DFT results

α-Al₂O₃, W at an interstitial site, charge +1, spin 1/2, about Ci symmetry, nucleus: W with 6 O at 2.13 to 2.15 Å and 2 Al at 2.28 Å, part of the defect and with the most spin
functional: DD-PBE0 on HSE06 geometries
remark: transition-metal guests' couplings missed their lab check; much of the isotropic part may be the PAW potential's error; the PAW potential made test molecules' isotropic parts too large; the orbital term is left out, and may be large; the isotropic part lacks core polarization
tungsten-183 isotropic HFCC: -226 MHz

InGaZnO4 (P2/m), W on In's site next to a vacancy of In, Ga and Zn ordered in rows, charge +2, spin 1, on the In site with 6 O at a mean 2.19 Å and the In site with 6 O at a mean 2.19 Å, about C2 symmetry, nucleus: W with 6 O at 1.80 to 2.07 Å, part of the defect, 5.2 Å from the atom with the most spin
functional: DD-PBE0 on HSE06 geometries
remark: transition-metal guests' couplings missed their lab check; the PAW potential made test molecules' isotropic parts too large; the isotropic part lacks core polarization
tungsten-183 isotropic HFCC: 0.00 MHz